r²SCAN gives bulk InP (F-43m) in which Be substitutes for 6.25% of the In (N_Be = 1.2×10²¹ cm⁻³) (periodically arranged neutral impurities, cell dimensions from r2SCAN+rVV10 for the undoped crystal, no spin-orbit interaction) (remark: not checked against measurements) a shift of the valence band edge on doping (aligned at the host's cores) of 0.064 eV, a spectral weight kept by the valence band edge of 96 %, a share of the valence band edge on Be of 0.7 %, a shift of the conduction band edge on doping (aligned at the host's cores) of 0.089 eV, a spectral weight kept by the conduction band edge of 99 % and a share of the conduction band edge on Be of 1.4 %.